First-principles data

- (0001) hcp elemental tin surface, 10.6 Å slab: HSE03+SOC calculated band gap 0.00 eV [observed: bulk Sn (α (gray tin)): band gap = 0.0 eV]
- LaZnSbS (R$\bar{3}$m), P dopant on a Sb site (PSb), 1/8 substitution: PBEsol substitution energy -0.09 eV
- (110) AuAg$_{8}$ surface (I4/mmm), 18.2 Å slab: HSE06 (remark: doubtful: it includes the strain energy of another functional's geometry) surface energy 0.86 J/m2
- Ta5NbC3Se6 (Cm): r2SCAN+D3(BJ) density of states within about 0.4 eV of the Fermi level 0.221 states/eV per atom, energy of mixing from Nb2CSe2 and Ta2CSe2 in the R-3m structure -2.020 meV/atom
- Hf2ZrS3Se3 (P31m), sheet, 2 layers: r2SCAN+D3(BJ) (remark: doubtful) electron affinity 5.13 eV
- (100) Sc$_{5}$GeSe$_{5}$ surface (C2/m), 5.7 Å slab: PBEsol surface energy 1.43 J/m2
- Pt$_{4}$AuZn$_{10}$ (C2/m), neutral interstitial Zn (Zn$_{\mathrm{i}}$), cell size N$_{atoms}$ = 45: PBEsol density of states within about 0.4 eV of the Fermi level 0.331 states/eV per atom
- Ba$_{2}$Ti$_{2}$PN$_{3}$ (Imma): MACE-MPA-0 (machine-learned potential) elastic Debye temperature 341.7 K
- Ti2Rh6B (Fm-3m), (111) surface, 4.5 Å film: HISS calculated band gap 0.00 eV
- (100) Rb$_{2}$NaHgF$_{6}$ surface (I4/m), 9.2 Å slab: vdW-DF3-opt2 work function 7.37 eV
- TaNbGa (Fmm2): PET-OMAD-S (machine-learned potential) volume 16.8 Å³/atom
- ScGeO (P4/nmm): MACE-MPA-0 (machine-learned potential) volume 15.9 Å³/atom
- SrCaSb$_{2}$O$_{2}$Se$_{3}$ (Cm): OFR2 (remark: doubtful: the cell and its end members may not have kept one structure) energy of mixing from Ca2Sb2O2Se3 and Sr2Sb2O2Se3 in the C2/m structure 3.101 meV/atom
- Pt$_{4}$Si (P4/nmm): r²SCAN (remark: doubtful) density of states within about 0.2 eV of the Fermi level 0.527 states/eV per atom
- PdFe$_{3}$CuNi$_{2}$ (P1): r²SCAN mean distance from Fe to its 12 nearest neighbours 2.573 Å
- Pd3CuO6 (R3), neutral Cu vacancy, 40-atom cell, from the pure elements: PBEsol formation energy 1.18 eV